Formula & Symmetry & System & Method & Volume per atom [Å³/atom] \\
\hline
As$_2$Ga$_3$P & P6$_3$mc, No. 186 & (10-10)-plane biaxial strain: +1.6% & GGA-PBE & 24 \\